Calculated properties

| Formula | Symmetry | Case | Theory | Remark | Result |
|---|---|---|---|---|---|
| rutile germanium dioxide | P42/mnm, #136 | Fe_Ge defect, charge -1, spin 5/2, about D2h symmetry, nucleus: O with 2 Ge at 1.83 Å and 1 Fe at 1.99 Å, 1.99 Å from the atom with the most spin, mean of 2 alike | HSE | - | ¹⁷O Fermi contact term -16.1 MHz; ¹⁷O anisotropic HFCC A_aniso (A∥ = A_iso + 2A_aniso) -2.26 MHz; oxygen-17 quadrupole coupling constant (QCC) 6.88 MHz; asymmetry parameter η 0.51; Voronoi spin population of the atom 0.082 electrons; integrated s spin density inside the atomic PAW sphere 0.009 electrons |
| three-step thermal ALD process for TiSi2 with a Ti(CH3)Cl3 dose, a SiCl4 dose and a H2 dose, in that order, on Si/Ti-terminated C54-TiSi2(131) (cell axes a < b < c) | - | doses: 10 Pa for 2 s then 100 Pa for 10 s then 100 Pa for 10 s, with 5 s purges | a mean-field microkinetic model on r²SCAN+rVV10//rev-vdW-DF2 (worse than guessing on published processes) | this model missed its lab check; growth from the precursor alone may be false; the model has no sink for the precursor's carbon, so any that stays limits growth; saturation is unsure, as dense layers rebuild the surface; self-limited growth, off the film's composition; the amount may depend on the film's assumed reach | net per-cycle Si growth at 300 °C 0.57 atoms/nm²; net per-cycle Ti growth at 300 °C 0.54 atoms/nm² |
| α-gallium nitride | - | Nb_Ga defect, charge +1, spin 1/2, about C1 symmetry, nucleus: Nb with 4 N at 1.98 to 2.05 Å, part of the defect and with the most spin | DD-PBE0 on HSE06 geometries | transition-metal guests' couplings missed their lab check; much of the isotropic part may be the PAW potential's error; the PAW potential put a test molecule's isotropic part far off; the orbital term is left out, and may be large | A_iso(⁹³Nb) -166 MHz |
| hydroxylated monoclinic HfO2(-111), with 2.3 terminal OH and 2.3 bridging OH per nm² | - | reaction O-H* + Ge2H6 → O-GeH3* + GeH4 (first ligand exchange; GeH3 = germyl), 1.31 nm² cell | transition-state theory on r²SCAN+rVV10 | this method missed its lab check on barriers | log10(kf/s⁻¹) at 300 °C starting from the adsorbed pre-reaction complex 2.0; log10(kf/s⁻¹) at 400 °C starting from the adsorbed pre-reaction complex 3.5 |
| amorphous In-Ga-Zn oxide (In:Ga:Zn = 1:4:1) | - | Ga atom (bonded to 4 O at 1.82 to 1.88 Å) (the highest in coupling of 3 such), defect-free, quenched sample 3 | r²SCAN with semicore states | such values missed their lab check; a learned potential made the glass | ⁷¹Ga QCC (C_Q) 23.3 MHz |
| amorphous 3:1:2 indium-gallium-zinc oxide | - | O atom (bonded to 1 In and 3 Zn; 3.94 Å from the defect) at an O vacancy holding two H (charge +2; as one H on metal and a hydroxyl; the missing O was bonded to 4 In; nearest metals In at 2.1 Å, In at 2.3 Å, In at 2.3 Å, In at 2.6 Å and Ga at 3.5 Å) | LAK on r²SCAN geometries | such values missed their lab check; a learned potential made the glass | ¹⁷O quadrupole coupling C_Q (eQV_zz/h) 0.97 MHz |
| amorphous 5:1:3 indium-gallium-zinc oxide | - | In atom (neighbours O at 2.09, 2.18, 2.27, 2.28 and 2.38 Å; H at 1.79 Å; nearest metal Zn at 2.95 Å; 1.79 Å from the defect) at an O vacancy with one H 3.0 Å away (charge -1; as H on metal; the missing O was bonded to 1 Ga and 2 Zn; the metals nearest to the vacant site are Ga at 1.6 Å, Zn at 1.7 Å, Zn at 2.0 Å, Zn at 3.0 Å and Zn at 3.2 Å) | LAK ΔSCF on r²SCAN geometries | not checked against measurements; a learned potential made the glass; it may ionize in a larger cell; metals trap two of the electrons, and in HSE06 such forms are almost never as stable as charge +1; without the cell's charged background, about 0.2 eV higher per unit of positive charge | XPS chemical shift ΔEb of the In 3d level relative to its mean in the defect-free film -0.45 eV |
| ZrN | Fm-3m | in compression along [111], other stresses relaxed | r²SCAN | not checked against measurements | ideal compressive strength (first maximum of the true stress) 55.3 GPa; nominal compressive strain at the stress maximum 20 %; σ_ideal/E 0.169 |
| Os-Al compound OsAl | Pm-3m, #221 | freestanding 1.95 nm (100) film, thickness 13 atomic layers, two Al-terminated surfaces, T = 300 K, I ∥ [010] | RPBE on rescaled r²SCAN geometries | not checked against measurements | ballistic conductance per unit width for a Fermi level shift of -0.2 eV 28.2 G₀/nm; ballistic conductance per unit width for a Fermi level shift of -0.1 eV 27.4 G₀/nm; ballistic conductance per unit width for a Fermi level shift of +0.1 eV 23.3 G₀/nm; ballistic conductance per unit width for a Fermi level shift of +0.2 eV 20.5 G₀/nm |
| Ni-Ga compound NiGa | Pm-3m, #221 | cleavage along the (110) plane, nickel and gallium in the top layer of each fracture surface, split between planes spaced 2.03 Å apart | r²SCAN | - | decohesion stress at 0.15 Å opening without atomic relaxation 12.9 GPa; decohesion stress at 0.3 Å opening without atomic relaxation 19.0 GPa; decohesion stress at 0.45 Å opening without atomic relaxation 20.6 GPa; decohesion stress at 0.6 Å opening without atomic relaxation 19.9 GPa; decohesion stress at 0.8 Å opening without atomic relaxation 17.5 GPa; decohesion stress at 1.05 Å opening without atomic relaxation 14.2 GPa |
| rhodium aluminide | Pm-3m, #221 | under uniaxial tension along [110], all other stress components relaxed | r²SCAN | past the first instability in r2SCAN | stored elastic energy at 10% elongation 104.3 meV/atom; stored elastic energy at 12.5% elongation 154.5 meV/atom; stored elastic energy at 15% elongation 210.8 meV/atom; stored elastic energy at 17.5% elongation 271.3 meV/atom; stored elastic energy at 20% elongation 334.7 meV/atom; stored elastic energy at 22.5% elongation 399.7 meV/atom |
| first transition state in the aqueous cleavage of the Si-O bond of Si(CH3)(OH)2-OSiH3 (a cluster model of a low-k organosilicate) by F⁻ | - | no further explicit waters, etchant at 1 mol/L, associative path; at this point: Si-F forms | B3LYP-D4/C-PCM | - | length of the Si–O bond to the leaving group 1.681 angstrom; magnitude of the imaginary wavenumber 165 cm⁻¹; Si···F distance for the bond being formed 2.314 angstrom; angle between the forming bond and the leaving-group bond 173 deg |